DFT (LDA) gives the Sn2Sb2Se5(010) surface [Cm] (11.8 Å thick) an electron affinity (EA) of 4.12 eV.
DFT (r2SCAN) gives the quartz-type GeO2(0001) surface (9.4 Å thick) an electron affinity (EA) of 4.94 eV.
DFT-PBE predicts that the (100) surface of HgSO4 [Pmn21] (13.1 Å film) has an electron affinity (EA) of 5.95 eV.
DFT-PBE gives the Hg3Zn2Se2Te3(11-20) surface [R3m] (6.7 Å thick) an electron affinity (EA) of 4.27 eV.
DFT (LDA) predicts that a (11-20) film of InGaAlAs3 (about 8 Å thick (on the ordered crystal's own axes), with Sb for the outermost As) has an electron affinity (EA) of 4.24 eV.
DFT-PBE predicts that a film, in (100) orientation, of SiO2 (thickness ≈ 13 Å, S substituted for the outermost O) has an electron affinity (EA) of 3.70 eV.
DFT-PBE predicts that the (11-20) surface of InAlN2 [P3m1] (6.7 Å film) has an electron affinity (EA) of 4.31 eV.
DFT (LDA) gives a 2D sheet of GeSb2Se2Te2 [R3m] (1L) (remark: doubtful) an electron affinity (EA) of 4.70 eV.
HSE06@PBE predicts that the (010) surface of Ga3AlP2As2 [Cm] (4.0 Å film) has an electron affinity (EA) of 3.42 eV.
WC gives silicon on the germanium site in a sheet of Sb2Ge3O9 (site fraction 1/6) an electron affinity (EA) of 2.24 eV.
DFT-PBEsol predicts that the (100) surface of Ga3PAs2 [Imm2] (3.9 Å film) has an electron affinity (EA) of 3.73 eV.
r2SCAN+rVV10 predicts that the zinc-blende ScN(110) surface [F-43m] (10.3 Å thick) has an electron affinity (EA) of 1.96 eV.